First-principles data

| Crystal | Case | Functional | Remark | Result |
|---|---|---|---|---|
| gas-phase ligand exchange Rh(hfac)(CO)2 + SiH3N(CH3)2 → Rh(N(CH3)2)(CO)2 + SiH3OC(CF3)(CHC(CF3)(O)) | hfac: hexafluoroacetylacetonate | r2SCAN-D4//ωB97X-D3(BJ) | not checked against measurements | reaction enthalpy at 298 K 136.8 kJ/mol |
| amorphous Ga2O3 | Ga atom (bonded to 5 O; 3.32 Å from the defect) at an O vacancy with one H 2.5 Å away (charge -1; as H on metal; the missing O was bonded to 3 Ga; the metals nearest to the vacant site are Ga at 1.1 Å, Ga at 1.6 Å, Ga at 2.5 Å, Ga at 3.1 Å and Ga at 3.4 Å) | HSE06 on r2SCAN geometries | such values missed their lab check; a learned potential made the glass; metals trap two of the electrons | quadrupole coupling C_Q of ⁷¹Ga -15.4 MHz |